{"compound": "bcc-Mo Σ19 (116)[1-10] symmetric tilt grain boundary containing O", "system": "interstitial segregant, 3.27 atoms/nm² of boundary", "method": "LAK + Landauer transport", "remark": "the same calculation in r2SCAN missed its lab check on pure metals' clean boundaries; may not be converged", "added area-specific resistance vs. the undoped boundary [fΩ m²]": 0.169, "specific resistance (resistance × area) [fΩ m²]": 1.07, "mean electron reflectance [%]": 56.0, "Landauer G/A [×10¹⁵ S/m²]": 0.5258}